Computed values

1. Nb6NiAu [#200], Pt atom occupying a Ni lattice site, sublattice concentration 1/4: PBEsol substitutional energy -1.56 eV
2. Ti3Al [#223], Hg atom occupying an Al lattice site, sublattice concentration 1/8: OFR2 (remark: doubtful: it includes the strain energy of another functional's geometry) substitutional energy 0.17 eV
3. NbMnPd2 [#123], Mo atom occupying a Nb lattice site, sublattice concentration 1/8: PET-OMat-S (machine-learned potential) substitutional energy 1.04 eV
4. Ca4N2ClI [R-3m], C substituting for N, 1 in 8: PBEsol+D3 (remark: doubtful: it includes the strain energy of another functional's geometry) substitutional energy 4.66 eV
5. GaAl2AsSb2 [I-4m2], Si substituting for Ga, 1 in 5: r2SCAN+SOC substitutional energy 1.73 eV
6. Rh3Bi2S2 [#199], Br atom occupying a S lattice site, sublattice concentration 1/8: r2SCAN substitutional energy 0.70 eV
7. PbSe2 [#140], P atom occupying a Se lattice site, sublattice concentration 1/16: PET-OMAD-S (machine-learned potential) substitutional energy 0.80 eV
8. Y2Au2Pb [#136], Ag atom occupying a Pb lattice site, sublattice concentration 1/8: HSE06 (remark: doubtful: it includes the strain energy of another functional's geometry) substitutional energy 0.67 eV
9. Sr2Ni4SnAs3 [P-4m2], Bi substituting for Sn, 1 in 4: r2SCAN-L (remark: doubtful: it includes the strain energy of another functional's geometry) substitutional energy 0.58 eV
10. Co7Al12 [P-1], Ga substituting for Al (site 4 of 6), 1 in 24: r2SCAN substitutional energy 0.32 eV
11. Pt3Bi2Se2 [#199], Te atom occupying a Se lattice site, sublattice concentration 1/8: PET-OMat-S (machine-learned potential) substitutional energy 0.16 eV
12. PtAg3 [Pm-3m], Fe substituting for Pt, 1 in 8: r2SCAN (remark: doubtful: the run may have ended in a false, metastable or unconverged electronic or spin state) substitutional energy 1.47 eV
13. hcp Au [P63/mmc], Zn substituting for Au, 1 in 36: OFR2 (remark: doubtful: it includes the strain energy of another functional's geometry) substitutional energy -0.60 eV
14. Ti3TaAl4 [C2/m], Ga substituting for Al (site 1 of 2), 1 in 16: HSE06 substitutional energy -0.10 eV
15. 15R-SiC [#160], Li atom occupying a Si lattice site (site 3 of 5), sublattice concentration 1/35: MS1 (remark: doubtful: it includes the strain energy of another functional's geometry) substitutional energy 5.13 eV
16. beta-HfMo2O8 [#15], W atom occupying a Mo lattice site, sublattice concentration 1/8: r2SCAN (remark: doubtful: the cell isn't fully relaxed) substitutional energy -0.75 eV